Simulation summary

PBEsol run on In₃Co₄Mg (P4/mmm) finished: formation energy per atom = 0.1 eV atom⁻¹
MS0 run on InPdSr (P6̄2m) finished: formation energy per atom = -0.7 eV atom⁻¹
r²SCAN run on Ga₂CdTe₄ (P4̄2m) finished: formation energy per atom = -0.4 eV atom⁻¹
PBEsol run on AgSr₂LiP₂ (P6̄m2) finished: formation energy per atom = -0.9 eV atom⁻¹
OFR2 run on PtFeRuV (Pmmm) (remark: doubtful: it includes the strain energy of another functional's geometry) finished: formation energy per atom = -0.3 eV atom⁻¹
vdW-DF-C09 run on AgKCl₃ (R3̄c), starting from the R3c structure finished: formation energy per atom = -1.3 eV atom⁻¹
r²SCAN run on Ag₇Co (I4/mmm) (remark: doubtful: it includes the strain energy of another functional's geometry) finished: formation energy per atom = 0.2 eV atom⁻¹
SevenNet-l3i5 (machine-learned potential) run on ordered CuCNSe₀.₅S₀.₅ (P3m1) finished: formation energy per atom = 0.2 eV atom⁻¹
rev-vdW-DF2 run on Mo₂NbSe₄Te₂ (P3m1) finished: formation energy per atom = -0.6 eV atom⁻¹
PBEsol run on MoRaF₆ (R3̄m) finished: formation energy per atom = -3.0 eV atom⁻¹
SevenNet-l3i5 (machine-learned potential) run on Fe5SnAl4 (P4/mmm) finished: formation energy per atom = -0.3 eV atom⁻¹
PET-OMat-S+D3(BJ) (machine-learned potential) run on BiInS3 (R3m) finished: formation energy per atom = -0.6 eV atom⁻¹